Calculated properties

Formula, Symmetry, System, Theory, Remark, Result
gaseous NiCl2(NH3)⁻, -, "doublet, anion of: amminedichloronickel", ωB97X-D3(BJ), -, integrated Hirshfeld spin density on the NH₃ ligand 0.03
2H-MoTe2, -, "As-on-Mo substitution, μi = μi(pure element) for every species", r2SCAN+rVV10 with HSE06 band edges, not checked against measurements, E_form (EF at midgap) 3.13 eV; ground-state defect charge for EF − EV = Eg/2 0.00 e
W solute at the (20-21)[1-210] symmetrical tilt grain boundary in hcp Ru, -, area per solute atom of 0.72 nm², GGA-PBEsol, only its sign in r2SCAN was checked against measurements, "Δ(2γ_int) per solute atom in the Rice-Wang model, solute in the as-cleaved position (negative = embrittling) 0.31 eV"
periclase (MgO), -, "Nb-on-Mg substitution, lowest-energy configuration for each charge state", HSE06 hybrid DFT, the supercell may bias an open shell's anisotropy; not checked against measurements, "min. slope of formation energy vs. (001) biaxial tensile strain across orientational variants of the defect, q = +2, EF = VBM -134 meV/%; (dE_f/dε_∥)_max over orientations, (001) biaxial strain, tension positive, q = +2, EF = E_VBM -103 meV/%; lowest slope of formation energy vs. tensile strain among defect orientations, uniaxial stress along [110], charge +2, Fermi level at the valence band maximum -64 meV/%; strain coefficient of the formation energy (tension positive) for uniaxial loading along [110] with free lateral relaxation, most positive over orientations, charge +2, Fermi level at EV -49 meV/%"
amorphous In-Ga-Zn oxide (In:Ga:Zn = 2:2:1), -, "O atom (neighbours Ga at 1.82 Å (which has 4 O), Ga at 1.97 Å (4 O), In at 2.13 Å (6 O), Zn at 2.30 Å (5 O)), defect-free, quenched sample 4, 1 eV broadening, energy scale calibrated to ZnO's measured peak", r2SCAN with a full core hole, such values missed their lab check; a learned potential made the glass, O K-edge XANES onset energy at σ = 0.25 Mb 532.63 eV; intensity-weighted mean energy of the O K-edge absorption (528–548 eV) 539.06 eV; O K-edge XAS peak position (1st of 4 peaks) 534.5 eV; position of the 2nd of 4 oxygen K-edge absorption peaks 539.5 eV; hν at O K-edge XAS peak 3 of 4 543.5 eV; energy of the 4th of 4 peaks in the oxygen K-edge X-ray absorption spectrum 545.9 eV
5-atom Ag cluster on Si(100)-(2×1):H with one H on each dimer atom, -, lowest-energy flat-lying configuration, r2SCAN+rVV10, -, "d_min(Ag-Ag) in the cluster 2.61 Å; shortest bond length to surface H 1.90 Å; Σq_Bader over the cluster atoms 0.20 e; μ_spin(cluster), Hirshfeld 0.0 Bohr magnetons; E_adh (vs. isolated cluster at its as-adsorbed geometry, positive if bound) 2.86 eV"
isolated system of one neutral cobalt atom and one neutral thallium atom, -, "spin treatment: unrestricted, state: lowest found", scalar-relativistic ωB97M-V, unlike r2SCAN's, 2M_S at R = 0.4 Å 0.00; 2M_S at R = 0.8 Å 0.00
wurtzite GaN, -, "H interstitial, M_tot = 1 μ_B at q = 0, M_tot = 0 μ_B at q = -1", HISS, one charge is never the lowest (negative U); such values missed their lab check, "Eem^vert (e⁻ capture, initial q = 0) 0.43 eV; vertical optical ionization energy, electron to the conduction band, initial charge state -1 2.69 eV; vertical transition energy for radiative hole capture, initial charge state -1 1.37 eV; vertical photoionization energy for hole emission from charge state 0 3.62 eV"
gas-phase dissociation SiMe3(OAc)⁺ → SiMe3⁺ + OAc, -, -, ωB97M-V//ωB97X-D3(BJ), not checked against measurements, E_diss at 0 K 2.54 eV
hydroxylated anatase TiO2(001) with 4.7 terminal OH/nm², -, "etch step HCl(g) → Cl (on 1 Ti) + H (on 1 O) (HCl splitting its H-Cl bond, starting over Ti and O), surface unit cell of 1.28 nm²", rev-vdW-DF2//r2SCAN+rVV10, not checked against measurements, "intrinsic activation energy (relative to the adsorbed reactant) 0.23 eV; relative energy of the transition state, with the separated reactants as zero 0.00 eV; backward reaction barrier 0.30 eV; overall activation energy, taken as the largest climb from any state to a later one 0.23 eV"
4H-SiC, P63mc, "N on C's site next to P on C's site, 4H polytype, charge 0, Cs symmetry, local vibrational mode: the only one, in a phonon gap", HSE06 at r2SCAN's lattice, "its lab check passed, but had no case like this", harmonic wavenumber for a supercell of 96 lattice sites with single-k-point sampling 702 1/cm
elementary step CH2CHCHCH2* + O* → CH2CHCCH2* + OH* on Mo(110), -, -, r2SCAN+rVV10//rev-vdW-DF2, the same calculation in rev-vdW-DF2 missed its lab check, transition-state energy relative to the separately adsorbed reactants 1.47 eV
amorphous In-Ga-Zn oxide (In:Ga:Zn = 1:1:4), -, "O atom (of a hydroxyl; neighbours Ga at 1.94 Å (which has 5 O), Zn at 2.03 Å (4 O); H at 0.968 Å; 0.97 Å from the defect) at interstitial H (charge +1; as a hydroxyl; nearest metals Ga at 2.5 Å, Zn at 2.5 Å, Zn at 2.6 Å, Zn at 2.7 Å and In at 2.8 Å)", LAK on r2SCAN geometries, such values missed their lab check; a learned potential made the glass, C_Q (e²qQ/h) of ¹⁷O -7.55 MHz; asymmetry ηQ of the quadrupole coupling tensor 0.42
isolated system of one neutral vanadium atom and one neutral cesium atom, -, "lowest state found, impact parameter b = 0, vs. Ecm", scalar-relativistic Hartree-Fock, not checked against measurements, minimum interatomic separation R_min in a collision at 3 eV 2.313 Å; minimum interatomic separation R_min in a collision at 10 eV 1.845 Å; minimum interatomic separation R_min in a collision at 30 eV 1.499 Å; minimum interatomic separation R_min in a collision at 100 eV 1.160 Å; minimum interatomic separation R_min in a collision at 300 eV 0.884 Å; minimum interatomic separation R_min in a collision at 1000 eV 0.619 Å
Pt2CdZn, "P4/mmm, #123", -, r2SCAN meta-GGA, not checked against measurements, "(ρ₀λ)_a, constant mean free path 12.9 ×10⁻¹⁶ Ω m²; ρ₀λ product along c (constant mean free path approximation) 9.69 ×10⁻¹⁶ Ω m²; direction-averaged ρ₀λ product (constant mean free path approximation) 11.6 ×10⁻¹⁶ Ω m²"
Si-terminated bare CoSi2(111) surface (outermost trilayer Si-Co-Si), -, "surface Co atom (bonded to 7 Si, and to Cl of the adsorbate; 0.5 Å below the adsorbate-free surface's top heavy atom) beside reacted SiHCl3 (split into Cl2Si (on Co and Si), H (on Si) and Cl (on Co and Si)), θ = 0.91 nm⁻²", r2SCAN on r2SCAN+rVV10 geometries, other products may be lower, "ground-state QTAIM charge of Co -0.80 e; Bader atomic charge q(Co) in the core-hole final state, hole charge counted -0.55 e"